Compound  Symmetry  System  Theory  E_vac − E_VBM [eV]
BaAl2Te4  P4/nbm  (101) surface, 7.8 Å film  WC  5.09